DFT results

At the hybrid DFT (HSE06) level, interstitial H near the interface of SiO2 on Si(001) under 1.5% biaxial compression (8.3 Å into the Si from interface 1, bonded to 2 Si at charge +1, bonded to 1 Si at charge -1) (remark: one site in one model; a metastable level; this method missed its lab check) shows a vertical CTL (0 → +1) referenced to the Si VBM of 0.71 eV, a relaxation energy after the vertical transition from charge 0 to +1 of 0.07 eV and a mass-weighted structural difference between the equilibrium geometries in charge states +1 and 0 of 1.3 amu^½ Å.